Q: What does PBE+D3(BJ) give for W4S7Se (P3m1) (at 1 GPa)?
A: The hole mass (harmonic mean over directions) is 0.757 m_e.

Q: What does DFT-PBE give for hafnium zirconate (HfZrO4) (P-4m2) (-0.8% uniaxial strain along [110]) (remark: doubtful)?
A: The hole mass (harmonic mean over directions) is 1.270 m_e.